First-principles data

| formula | symmetry | system | theory | density of states within about 0.4 eV of the Fermi energy [states/eV per atom] |
|---|---|---|---|---|
| cubic Y12Ni6Sn | Im-3 | Pd_{Ni} center, site fraction 1/12 | HSE06 | 0.638 |